DFT results

DFT (LDA) predicts that a sheet of zirconium disulphide (ZrS₂) has an electron affinity χ of 5.53 eV.
DFT (LDA) predicts that a sheet of Sn₃ZrS₈ has an electron affinity χ of 6.20 eV.
LAK gives a sheet of Bi₃SbS₆ (remark: doubtful) an electron affinity χ of 4.95 eV.
rSCAN gives a sheet of tin(II) oxide (SnO) (uniaxial strain εyy = +4%, y in-plane and ⊥ shortest lattice vector) (remark: doubtful: it relaxed to a cell whose proportions differ from the given one's by over 8%) an electron affinity χ of 2.81 eV.
hybrid DFT (HSE06) predicts that a sheet of Sb2Se3 has an electron affinity χ of 4.36 eV.
DFT (PBEsol) predicts that a sheet of AlInO₃ (remark: doubtful) has an electron affinity χ of 7.25 eV.
RPBE+U predicts that a sheet of CoSr₂O₂I₂ (remark: doubtful) has an electron affinity χ of 3.88 eV.
PBE0@PBE predicts that a sheet of SnGeHf₂O₆ (+1.5% in-plane biaxial strain) (remark: doubtful) has an electron affinity χ of 1.87 eV.
DFT (PBEsol) gives a sheet of In3GaSe4 (+2% biaxial strain in its plane) an electron affinity χ of 4.55 eV.
HSE06@PBE predicts that a sheet of AgP2BiSe6 (-1.5% biaxial strain in its plane) (remark: doubtful) has an electron affinity χ of 3.87 eV.
DFT (PBE) gives a sheet of W₃MoSe₈ (+2% in-plane biaxial strain) an electron affinity χ of 3.96 eV.
DFT (r2SCAN) gives a sheet of GaIn₃Se₃S (-1.5% in-plane biaxial strain) (remark: doubtful) an electron affinity χ of 4.19 eV.